[DFT (PBEsol)] trigonal LiBa3Ta2O9 in P-3m1, trigonal, B_i (q = 0) defect, 30-atom cell, from the pure elements: formation enthalpy = -4.01 eV
[DFT (PBEsol)] rhombohedral Sr4N2HBr in R-3m, rhombohedral, V_Sr (q = 0) defect (3-fold site), 32-atom cell, from the pure elements: formation enthalpy = 4.57 eV
[hybrid DFT (HSE06)] Co2HfCSi in Cmcm, neutral C vacancy, 30-atom cell, from the pure elements (remark: doubtful: it includes the strain energy of another functional's geometry): formation enthalpy = 0.38 eV
[DFT (PBEsol)] Bi2Sb2S3Se3, V_Se (q = 0) defect (next to 3 Bi and 2 Sb) in a sheet, 30-atom cell, from the pure elements (remark: doubtful: it relaxed to a cell whose proportions differ from the given one's by over 8%): formation enthalpy = 1.24 eV
[DFT (PBEsol)] orthorhombic Pd5Sn in Cmmm, orthorhombic, V_Pd (q = 0) defect (site 3 of 3), 36-atom cell, Pd-rich: formation enthalpy = 1.34 eV
[r²SCAN+D3(BJ)] Pt3S2Se2Te2 in C2/m, neutral Pt interstitial, 27-atom cell, from the pure elements: formation enthalpy = 1.27 eV
[hybrid DFT (HSE06)] tetragonal NbRhCo2 in P4/mmm, tetragonal, Nb_Rh (q = 0) defect, 32-atom cell, from the pure elements (remark: doubtful: it includes the strain energy of another functional's geometry): formation enthalpy = 1.76 eV
[DFT (r2SCAN)] tetragonal Ti2PtSi2 in P4/mbm, tetragonal, V_Ti (q = 0) defect, 30-atom cell, from the pure elements: formation enthalpy = 2.32 eV
[hybrid DFT (HSE06)] monoclinic Fe6CoPtNi4 in Cm, monoclinic, V_Fe (q = 0) defect (site 6 of 6), 36-atom cell, from the pure elements (remark: doubtful: it includes the strain energy of another functional's geometry): formation enthalpy = 1.17 eV
[DFT (r2SCAN)] V3Mo4 in R-3, neutral V vacancy, 28-atom cell, Mo-rich: formation enthalpy = 3.49 eV
[SevenNet-l3i5 (machine-learned potential)] tetragonal CaY3Si8 in P-4m2, tetragonal, V_Y (q = 0) defect (site 1 of 2), 24-atom cell, from the pure elements (remark: doubtful: it relaxed to a cell whose proportions differ from the given one's by over 8%): formation enthalpy = 2.96 eV
[r²SCAN+D3(BJ)-ATM] monoclinic In4PAs3 in Pm, monoclinic, P_As (q = 0) defect (site 3 of 3), 32-atom cell, from the pure elements: formation enthalpy = 0.02 eV